First-principles data

Ge-I, lattice vacancy neighboring substitutional C, at the measured lattice, charge -2, spin 1, about Cs symmetry, nucleus: Ge with 4 Ge at 2.44 to 2.48 Å, 3.55 Å from the atom with the most spin by r2SCAN on HSE06 geometries => Voronoi spin population of the atom 0.040 electrons
cubic diamond (C), substitutional Re, charge 0, spin 1/2, about D2d symmetry, nucleus: C with 4 C at 1.54 to 1.56 Å, 2.97 Å from the atom with the most spin, mean of 4 alike by r2SCAN on HSE06 geometries => Voronoi spin population of the atom 0.002 electrons
beta-Si<sub>3</sub>N<sub>4</sub>, substitutional Ag on the Si site, charge -1, spin 1, about Cs symmetry, nucleus: Ag with 4 N at 2.02 to 2.08 Å, part of the defect and with the most spin by DD-PBE0 on HSE06 geometries => Voronoi spin population of the atom 0.636 electrons
baddeleyite (ZrO<sub>2</sub>), O vacancy neighboring substitutional Si on the Zr site, charge -1, spin 1/2, on the O site with 3 Zr at a mean 2.09 Å, about C1 symmetry, nucleus: Si with 2 O at 1.69 to 1.72 Å and 1 Zr at 2.77 Å, part of the defect and with the most spin by r2SCAN on HSE06 geometries => Voronoi spin population of the atom 0.480 electrons
m-HfO<sub>2</sub>, substitutional W on the Hf site neighboring substitutional S on the O site, charge -1, spin 3/2, on the O site with 3 Hf at a mean 2.08 Å, about C1 symmetry, nucleus: Hf with 6 O at 2.09 to 2.21 Å and 1 S at 2.40 Å, 4.39 Å from the atom with the most spin by r2SCAN on HSE06 geometries => Voronoi spin population of the atom 0.029 electrons
tetragonal rutile SnO<sub>2</sub>, substitutional Zn on the Sn site neighboring substitutional Ta on the Sn site, charge +1, spin 1, about C1 symmetry, nucleus: Sn with 6 O at 2.01 to 2.15 Å, 2.15 Å from the atom with the most spin, mean of 2 alike by r2SCAN on HSE06 geometries => Voronoi spin population of the atom -0.007 electrons
α-Al2O3 in R-3c, interstitial Ir, charge +2, spin 1/2, about Ci symmetry, nucleus: Ir with 6 O at 2.03 to 2.22 Å and 2 Al at 2.29 Å, part of the defect and with the most spin by PBEsol on HSE06 geometries => Voronoi spin population of the atom 0.612 electrons
4H-SiC in P6<sub>3</sub>mc, #186, substitutional Sc on the Si site neighboring substitutional Ga on the Si site, 4H polytype, charge -1, spin 1/2, on the hexagonal site of Si and the quasi-cubic site of Si, about Cs symmetry, nucleus: Si with 4 C at 1.87 to 1.89 Å, 4.51 Å from the atom with the most spin, mean of 2 alike by DD-PBE0 on HSE06 geometries => Voronoi spin population of the atom 0.008 electrons
wurtzite GaN, substitutional Zn on the Ga site neighboring substitutional Sc on the Ga site, charge 0, spin 1/2, about Cs symmetry, nucleus: Sc with 4 N at 2.06 Å, part of the defect, 5.05 Å from the atom with the most spin by r2SCAN on HSE06 geometries => Voronoi spin population of the atom 0.010 electrons
diamond cubic Si, substitutional Se neighboring substitutional Al, charge 0, spin 1/2, about C3v symmetry, nucleus: Si with 4 Si at 2.36 Å, 3.86 Å from the atom with the most spin, mean of 3 alike by DD-PBE0 on HSE06 geometries (remark: probably depends on the cell's size) => Voronoi spin population of the atom 0.008 electrons
alpha-quartz GeO<sub>2</sub> in P3<sub>1</sub>21, #152, substitutional Si on the Ge site neighboring substitutional Al on the Ge site, charge 0, spin 1/2, about C1 symmetry, nucleus: Si with 4 O at 1.60 to 1.63 Å, part of the defect, 3.48 Å from the atom with the most spin by r2SCAN on HSE06 geometries (remark: HSE06, which gave the structure, may spread the hole too far) => Voronoi spin population of the atom -0.001 electrons
rutile (TiO<sub>2</sub>), substitutional Re on the Ti site, charge 0, spin 3/2, about D2h symmetry, nucleus: Ti with 6 O at 1.93 to 1.99 Å, 3.58 Å from the atom with the most spin, mean of 4 alike by r2SCAN on HSE06 geometries => Voronoi spin population of the atom 0.034 electrons
HfSiO<sub>4</sub> in I4<sub>1</sub>/amd, #141, substitutional Co on the Hf site, charge +1, spin 3, about C1 symmetry, nucleus: Co with 5 O at 1.93 to 2.13 Å, part of the defect and with the most spin by PBEsol on HSE06 geometries (remark: a lower, rearranged state exists; the ground state is unsure) => Voronoi spin population of the atom 3.072 electrons
antiferrodistortive SrTiO<sub>3</sub>, substitutional Mo on the Ti site, charge 0, spin 1, about C4h symmetry, nucleus: Mo with 6 O at 1.96 to 2.02 Å, part of the defect and with the most spin by r2SCAN on HSE06 geometries (remark: some of the distortion may be the host's own) => Voronoi spin population of the atom 1.127 electrons
hexagonal La2O3 in P-3m1, Zn on La's site, charge -2, spin 1/2, about Cs symmetry, nucleus: La with 7 O at 2.39 to 2.73 Å, 5.54 Å from the atom with the most spin by hybrid DFT (HSE06) (remark: this charge is never the stable one) => Voronoi spin population of the atom 0.003 electrons, integrated d spin density inside the atomic PAW sphere 0.001 electrons, N<sub>f</sub>↑ − N<sub>f</sub>↓ in the atom's PAW sphere 0.001 electrons
cubic InP in F-43m, #216, substitutional S on the P site neighboring substitutional O on the P site, charge +1, spin 1/2, about Cs symmetry, nucleus: In with 1 O at 2.30 Å and 3 P at 2.57 to 2.59 Å, 3.74 Å from the atom with the most spin, mean of 2 alike by PBEsol on HSE06 geometries (remark: this charge is never the stable one) => Voronoi spin population of the atom 0.066 electrons
zinc-blende GaP in F-43m, Ge on P's site, charge 0, spin 1/2, about C1 symmetry, nucleus: P with 4 Ga at 2.36 to 2.38 Å, 3.89 Å from the atom with the most spin by DD-PBE0 on HSE06 geometries (remark: sensitive to the k-mesh) => Voronoi spin population of the atom 0.052 electrons
monoclinic Ga<sub>2</sub>O<sub>3</sub>, substitutional Ti on the Ga site neighboring substitutional Ge on the Ga site, charge +1, spin 1/2, on the Ga site with 4 O at a mean 1.84 Å and the Ga site with 6 O at a mean 2.00 Å, about C1 symmetry, nucleus: Ti with 6 O at 1.96 to 2.13 Å, part of the defect and with the most spin by r2SCAN on HSE06 geometries => Voronoi spin population of the atom 0.887 electrons
ordered Hf<sub>0.5</sub>Zr<sub>0.5</sub>O<sub>2</sub> in Pc, #7, substitutional Sr on the Hf site neighboring substitutional Sr on the Hf site, polar orthorhombic phase, Hf and Zr in alternate (001) planes, charge -1, spin 1/2, about C1 symmetry, nucleus: Hf with 7 O at 2.04 to 2.28 Å, 3.11 Å from the atom with the most spin by r2SCAN on HSE06 geometries (remark: this charge is never the stable one) => Voronoi spin population of the atom -0.004 electrons
C-type Y<sub>2</sub>O<sub>3</sub>, substitutional Ti on the Y site, charge +2, spin 1/2, on the Y site with 6 O at a mean 2.28 Å, about C1 symmetry, nucleus: Y with 6 O at 2.21 to 2.40 Å, 2.25 Å from the atom with the most spin by DD-PBE0 on HSE06 geometries => Voronoi spin population of the atom -0.012 electrons
wurtzite AlN, substitutional Si on the Al site neighboring substitutional Ge on the Al site, charge +1, spin 1/2, about Cs symmetry, nucleus: Al with 4 N at 1.88 to 1.90 Å, 3.16 Å from the atom with the most spin, mean of 2 alike by DD-PBE0 on HSE06 geometries (remark: this charge is never the stable one) => Voronoi spin population of the atom 0.008 electrons
alpha-quartz SiO<sub>2</sub>, substitutional Sn on the Si site neighboring substitutional Ga on the Si site, charge 0, spin 1/2, about C1 symmetry, nucleus: Si with 4 O at 1.60 to 1.62 Å, 4.68 Å from the atom with the most spin by PBEsol on HSE06 geometries => Voronoi spin population of the atom 0.000 electrons
bixbyite In<sub>2</sub>O<sub>3</sub>, interstitial F atom neighboring substitutional Hf on the In site, charge +1, spin 1/2, on the In site with 6 O at a mean 2.19 Å, about C1 symmetry, nucleus: F with 1 Hf at 2.07 Å, 1 In at 2.17 Å and 1 O at 2.23 Å, part of the defect, 2.23 Å from the atom with the most spin by r2SCAN on HSE06 geometries (remark: a lower, rearranged state exists) => Voronoi spin population of the atom 0.077 electrons